Calculated properties

Crystal & Symmetry & System & Method & Result \\
\hline
delta-Pd2Al3 & P-3m1 & - & DFT (r2SCAN) & density of electronic states g(E) within roughly 0.4 eV on either side of the Fermi level 0.225 states/eV per atom \\
VF3 & Pm-3m & neutral Cu interstitial, 32-atom cell & DFT-PBEsol & density of electronic states g(E) within roughly 0.4 eV on either side of the Fermi level 0.567 states/eV per atom; spin polarisation in the vicinity of the Fermi level 99.98 %; net spin magnetic moment per cell 17 μ_B; largest on-site spin moment 1.687 μ_B \\